Calculated properties

crystal & symmetry & case & method & shortest distance between the two Cd atoms [Å] \\
\hline
tantalum cadmium sulfide Ta5CdS12 & P31m & dopant pair: middle & r²SCAN+D3(BJ) & 7.359 \\
intermetallic Au8CdCu5Zn2 & P-1 & dopant pair: middle & DFT (r2SCAN) & 4.139 \\
zinc cadmium selenide Zn8CdSe9 & P1 & distant pair & hybrid DFT (HSE06) & 7.857 \\
scandium cadmium nitride Sc25Cd2N27 & Immm & two solute atoms near each other & DFT (r2SCAN) & 3.217 \\
Ti4Si2CdSb5 & C2 & two solute atoms near each other & DFT (r2SCAN) & 3.238 \\
hafnium cadmium silicide Hf5CdSi4 & P4/m & dopant pair: middle & DFT (r2SCAN) & 3.717 \\
CdCu5As2S6Se2 & P1 & close pair & DFT (r2SCAN) & 3.986 \\
intermetallic Y2Sc2CdIn11 & I4mm & dopant pair: middle & DFT (r2SCAN) & 4.518 \\
cadmium palladium telluride CdPd8Te6 & Pm & dopant pair: middle & DFT (r2SCAN) & 3.901 \\